First-principles data

PET-MAD-S 1.6 (machine-learned potential) gives SnGe3Te4 (Pm-3m) (remark: doubtful: the cell and its end members may not have kept one structure) a ΔE$_{mix}$ vs. Fm$\bar{3}$m SnTe and Fm$\bar{3}$m GeTe of 23.92 meV per atom.